DFT results

Within r2SCAN+rVV10, brittle cleavage parallel to the (0001) crystallographic plane of ZrS2 (P-3m1, no. 164) (1T polytype) (remark: this method missed its lab check; leaves out plastic flow and lattice trapping) is found to have a Griffith critical stress intensity factor K_Ic of 0.104 MPa m^0.5.